Computed values

crystal	space group	system	method	remark	result
formation of Ru* and PF3* from Ru(PF3)* on Ru(0001) precovered with 9.8 × 10¹⁴ O atoms/cm²	-	supercell area of 1.02 nm²	r2SCAN+rVV10//rev-vdW-DF2	the same calculation in rev-vdW-DF2 missed its lab check on clean surfaces' barriers; the barrier may be too high, as the path starts above the reactants' lowest state; the saddle has no imaginary mode on a rigid slab; the clean surface's value is doubtful	ΔETS relative to the clean surface (gas-phase reference for both) 1.48 eV
amorphous phase of In-Ga-Zn-O with 5:1:6 cation stoichiometry	-	O vacancy (charge +1; the missing O was bonded to 2 In, 1 Ga and 1 Zn; nearest metals Ga at 1.8 Å, In at 2.0 Å, Zn at 2.4 Å, In at 2.7 Å and In at 3.6 Å)	LAK on r2SCAN geometries	not checked against measurements; a learned potential made the glass; this form is never the stable one in HSE06	rms width of the whole ESR spectrum from In, Ga and H hyperfine coupling 81.3 mT; standard deviation σ of the entire In, Ga and H hyperfine pattern in ESR after removing the nucleus with the largest contribution 49.4 mT; spin-density participation ratio normalised to a cell of about 160 atoms 0.056
gaseous Mo(O2CH)3⁺	-	triplet, cation of: tris(formato)molybdenum	ωB97X-D3(BJ)	-	zero-point energy EZP 1.995 eV
one Fe atom on a perfect GaSe monolayer without a substrate	-	adatom at its adsorption site, supercell with 64 sheet atoms	r2SCAN+rVV10	-	highest occupied eigenvalue aligned to the electrostatic vacuum potential on the atom's side -4.06 eV; LUMO energy relative to the vacuum level on the atom's side -3.57 eV
vapor-phase conversion of RhCl3 into RhHCl4 via HCl oxidative addition	-	-	r2SCAN-D4//ωB97X-D3(BJ)	the same calculation in ωB97M-V missed its lab check on transition metals' reaction enthalpies; a ground state's spin is unsure; a species has a lower, rearranged form	ΔHr(T = 298 K) 20.0 kJ mol⁻¹
amorphous phase of In-Ga-Zn-O with 2:3:1 cation stoichiometry	-	O atom (bonded to 1 In, 1 Ga and 1 Zn; 3.53 Å from the defect) at an O vacancy holding two H (charge +2; as one H on metal and a hydroxyl; the missing O was bonded to 2 In, 1 Ga and 1 Zn; nearest metals Ga at 1.8 Å, In at 2.2 Å, Zn at 2.5 Å, In at 2.5 Å and In at 3.6 Å)	r2SCAN	not checked against measurements; a learned potential made the glass; without the cell's charged background, about 0.2 eV higher per unit of positive charge; with the core hole its sign may differ	O 1s binding energy shift in the initial-state approximation, relative to the O mean in the pristine film 0.32 eV; initial-state oxygen 1s core-electron binding energy minus that of the same atom without the defect 0.15 eV
zinc-blende indium monophosphide	F-43m, cubic	P vacancy (V_{P}), total magnetization (μB): 0 for q = +3, 1 for q = +2	DD-r2SCAN	one charge is never the lowest (negative U); such values missed their lab check	vertical emission energy for radiative capture of an electron by the defect in charge state +3 0.60 eV; vertical optical ionization energy, hole to the valence band, initial charge state +3 0.88 eV
Si(100)-(2×1):NH2,H (1 NH2 + 1 H per dimer, all NH2 on one side of the row)	-	reaction N-H* + AlMe2(OiPr) → N-AlMe(OiPr)* + CH4 (first ligand exchange), cell area 1.18 nm²	transition-state theory on HSE06-D3(BJ)//r2SCAN+rVV10	r2SCAN+rVV10 missed its lab check on barriers	log10 k for the surface reaction of the adsorbed reactant (k in s⁻¹, 100 °C) -1.5; log10 k for the surface reaction of the adsorbed reactant (k in s⁻¹, 200 °C) 1.5; log10 k for the surface reaction of the adsorbed reactant (k in s⁻¹, 300 °C) 3.5; log10 k for the surface reaction of the adsorbed reactant (k in s⁻¹, 400 °C) 4.9
vapor-phase elimination of atomic I from RuI2(CO) to give RuI(CO)	-	-	B2GP-PLYP-D3(BJ)//ωB97X-D3(BJ)	not checked against measurements; a ground state's spin is unsure	dissociation energy at 0 K 2.52 eV
amorphous phase of In-Ga-Zn-O with 4:2:3 cation stoichiometry	-	O atom (bonded to 1 Ga and 3 Zn at 1.86 to 2.22 Å), defect-free, melt-quenched sample 2	r2SCAN with semicore states	such values missed their lab check; a learned potential made the glass	¹⁷O quadrupolar coupling constant C_Q 3.31 MHz
gas-phase reaction Ir(C5Me5)(cod) → Ir(C5Me5) + cod	-	cod: 1,5-cyclooctadiene	ωB97M-V//PBE0-D3(BJ)	not checked against measurements	DH_298 (bond dissociation enthalpy) 492.4 kJ mol⁻¹; ΔG (298 K, 1 bar) 421 kJ mol⁻¹; ΔG (500 K, 1 bar) 372 kJ mol⁻¹; ΔG (700 K, 1 bar) 324 kJ mol⁻¹
the gas-phase reaction SiHCl3 + NH3 → SiHCl2(NH2) + HCl	-	-	transition-state theory on r2SCAN-D4//PBE0-D3(BJ)	not checked against measurements; the barrier from the reactants' complex may be much higher	log10 of the pseudo-first-order rate constant in s⁻¹ at 100 Pa of co-reactant and 200 °C -2.5; log10 of the pseudo-first-order rate constant in s⁻¹ at 100 Pa of co-reactant and 300 °C -1.6; log10 of the pseudo-first-order rate constant in s⁻¹ at 100 Pa of co-reactant and 400 °C -1.0
clean (0001) surface of cobalt	-	reaction C2H3O2* → C2H3O* + O* at a full inhibitor layer of acetic acid (bound by AcOH → C2H3O2* + ½ H2; 6.8 per nm²), surface cell area 1.47 nm²	r2SCAN+rVV10	this method missed its lab check on layers' densities and losses; other bonds change too; the products may lie far above their lowest places	reaction energy before product desorption 1.10 eV
low-cristobalite SiO2(101) (single-silanol coverage: 4.9 nm⁻²)	-	band of the Si-O stretch of O bonded to Mo and Si (mixed with the Mo-O stretch of O bonded to Mo and Si; motion of the slab's own bonds; one mode per cell) at the reacting site after the step O-H* + MoOCl4 → O-MoOCl3* + HCl, 1.6 nm² surface cell	r2SCAN+rVV10	such values missed their lab check in r2SCAN+rVV10; the product may have lower forms	ν̃_harm 965 1/cm
the aqueous cleavage of the Si-O bond of Si(CH3)3-OSi(OH)3 (a cluster model of a silylated oxide or low-k film) by water (helped by H2PO4⁻)	-	3 further explicit waters, etchant at 1 mol/L, direct path with no adduct	ωB97M-V/SMD//B3LYP-D4	this method missed its lab check	Δ‡G at 25 °C (greatest increase from the reactants or any preceding local minimum) 107.5 kJ mol⁻¹; decadic logarithm of the Eyring–Polanyi rate per bond in s⁻¹ at 25 °C with etchant at 1 mol dm⁻³ -6.0; decimal logarithm of the second-order Eyring rate coefficient per bond in dm³ mol⁻¹ s⁻¹ at 25 °C and infinite dilution -6.0
single Mo adatom on W(110)-(2×1)-O with 0.5 ML of O in threefold hollow sites	-	not restricted to non-reactive adsorption	PBEsol	the same calculation in r2SCAN+rVV10 missed its lab check; it reacts with the surface, and a lower structure may well be missing	single-atom adsorption strength relative to the gas-phase atom (higher = more strongly bound) 4.73 eV
InGaZnO4 in the amorphous state	-	Ga atom (bonded to 4 O; 3.38 Å from the defect) at an O vacancy holding two H (charge +2; as one H on metal and a hydroxyl; the missing O was bonded to 2 In and 1 Zn; nearest metals In at 2.0 Å, In at 2.3 Å, Zn at 2.7 Å, Ga at 3.4 Å and Ga at 3.6 Å)	HSE06 on r2SCAN geometries	such values missed their lab check; a learned potential made the glass; the structure isn't a minimum in HSE06; the sign means little, as η is near 1	gallium-71 quadrupolar coupling C_Q 13.9 MHz
substitutional Cl on the O site in amorphous In-Ga-O (In:Ga = 3:1)	-	in place of an O atom that was bonded to Ga at 1.84 and 1.88 Å and In at 2.18 Å, Fermi level at the bottom of the conduction band, with 1/2 Cl2 and 1/2 O2 as references	HISS	a learned potential made the glass; not checked against measurements; one site in one model; the ion has left its site, so it's more like an interstitial near a neutral vacancy	energy required to form the defect in charge state -1 3.74 eV
tetragonal (P42/nmc) HfO2 with V on 3.12% of the cation sites and N on 1.56% of the anion sites	-	stress-free, one quasi-random Hf31VO63N cell	r2SCAN+rVV10	not checked against measurements; the tetragonal cell is distorted, and is tetragonal only on average	min(apc, bpc, cpc) 5.048 Å; bpc (apc ≤ bpc ≤ cpc) 5.068 Å; longest edge of the pseudocubic cell 5.197 Å
monoclinic (P21/c) HfO2 where Al occupies 12.5% of the cation sites and F occupies 6.25% of the anion sites	-	fully relaxed Hf28Al4O60F4 supercell, one special quasi-random structure	PBEsol	not checked against measurements	min(apc, bpc, cpc) 5.061 Å; bpc (apc ≤ bpc ≤ cpc) 5.101 Å; longest edge of the pseudocubic cell 5.303 Å
Ta single atom on free-standing 1L h-BN with a four-atom vacancy cluster (one N plus three neighbours) whose 6 rim atoms are substituted by O	-	at the global minimum of the potential energy surface	r2SCAN+rVV10	-	atom–sheet distance, measured from the sheet's mid-plane 0.37 Å; Bader partial charge of tantalum 0.89 e; Ta magnetic moment (Hirshfeld) 2.65 μ_B; net spin moment 3 μ_B; closest Ta–O distance 2.15 Å; closest Ta–B distance 2.16 Å
the reaction Al(N(CH3)2)2* + TiCpCl3* → Al(N(CH3)2)2Cl* + TiCpCl2* on Al-terminated Al3Ti(110)	-	-	optB88-vdW//rev-vdW-DF2	this method puts whole depositions too far uphill	energy change of the surface reaction, each species adsorbed on its own -1.12 eV
gaseous IrS	-	name: iridium monosulfide	ωB97M-V//ωB97X-D3(BJ)	-	Ir 5d contribution to the orbital occupied by the extra electron at the optimized anion geometry 93 %; S 3p contribution to the orbital occupied by the extra electron at the optimized anion geometry 6 %; excess-electron orbital RMS radius (optimised anion) 1.2 Å
wurtzite aluminium nitride	P63mc, hexagonal	vacancy–O complex (V_{N}–O_{N}), charge -1, spin 1/2, about Cs symmetry, nucleus: Al with 4 N at 1.88 to 1.91 Å, 3.44 Å from the atom with the most spin, mean of 2 alike	PBEsol on HSE06 geometries	the isotropic part lacks core polarization	a_iso(²⁷Al) 18.3 MHz; axial hyperfine coupling constant b of ²⁷Al with A∥ = a + 2b 1.16 MHz
gas-phase negative ion formation via e⁻ + SiF2I2 → SiFI2⁻ + F	-	-	ωB97M-V//ωB97X-D3(BJ)	not checked against measurements	reaction threshold energy from thermochemistry at 0 K 3.24 eV
brookite-phase TiO2 with 1 of the Ti sites in 8 formula units occupied by Si	-	no external stress	HSE06 on r2SCAN+rVV10 geometries	the same calculation in r2SCAN+rVV10 missed its lab check; these methods wrongly put other TiO2 phases below rutile; the brookite cell's phonons weren't tested	E_rel (rutile reference) -40.8 meV per formula unit
isolated neutral Zn–Zr atom pair	-	pair energy minus the sum of the isolated-atom energies, lowest state found	scalar-relativistic r2SCAN	not checked against measurements; r2SCAN's free Zr atom has a configuration that isn't the lowest in CCSD(T)	interaction energy at a separation of 1.6 Å 10.98 eV; interaction energy at a separation of 1.8 Å 4.817 eV; interaction energy at a separation of 2 Å 1.805 eV; interaction energy at a separation of 2.2 Å 0.334 eV; interaction energy at a separation of 2.4 Å -0.341 eV; interaction energy at a separation of 2.6 Å -0.598 eV
an interstitial O2 molecule in amorphous Ga-Zn oxide (Ga:Zn = 5:1)	-	at a site beside a void where it rests at charge 0 as a triplet O2 molecule, with O bonded to no metal, and O bonded to no metal	DD-PBE0	a learned potential made the glass; not checked against measurements, and a related check on crystals missed; one site in one model	trap depth Ec − Et (0/2-) 1.35 eV; trap depth Ec − Et (0/1-) 1.60 eV; trap depth Ec − Et (1-/2-) 1.11 eV
In-doped rocksalt Ga0.75Sc0.25N with 4.17% of the cation sites substituted	-	fully relaxed Ga34Sc12In2N48 supercell, one special quasi-random structure	LDA	the same calculation in r2SCAN+rVV10 missed its lab check	energy relative to the wurtzite-type (B4) structure 440.9 meV per formula unit
an O vacancy near the interface of HfO2/SiO2 on Si(110)	-	0.9 Å into the amorphous HfO2 from interface 2, the first interface of SiO2 with HfO2, at a site bonded to 3 Hf	r2SCAN	one site in one model; a lower structure may be missing; the same calculation in HSE06 missed its lab check	Fermi energy relative to the Si VBM at which charge states +2 and 0 are equally stable 0.47 eV
clean (110) surface of RuAl	-	C atom (in CH3; bonded to 3 H, and to 2 Ru and Al of the surface) of reacted SiMe3(OMe) (split into C3H9OSi (on Al and Ru) and CH3 (on Al and Ru)), at a coverage of 1.00/nm²	PBEsol ΔSCF on r2SCAN+rVV10 geometries	its lab check passed, but had no case like this; other products may be lower	C 1s XPS peak position on a Fermi-referenced binding-energy scale calibrated with one measured line 284.27 eV
an isolated pair of neutral Fe and W atoms	-	lowest electronic state found, relative to the separate atoms	scalar-relativistic Hartree-Fock	not checked against measurements	interaction energy at a separation of 0.7 Å 691.7 eV; interaction energy at a separation of 0.8 Å 384.6 eV; interaction energy at a separation of 0.9 Å 221.8 eV